At the rev-vdW-DF2 level, the band of the antisymmetric C-H stretch of CH2 bonded to two C (mixed with the antisymmetric C-H stretch of CH3 bonded to C; antisymmetric C-H stretch of CH2 bonded to C and Si; one mode per cell) at the reacting site after the step O-H* + Si(nPr)(OMe)3 → O-Si(nPr)(OMe)2* + MeOH on α-cristobalite SiO$_{2}$(101) surface with 4.9 single silanol groups per nm² (cell area 1.6 nm²) (remark: not checked against measurements; the product may have lower forms) shows an IR band intensity per simulation cell (electric field along the surface normal) of 1.3 km/mol.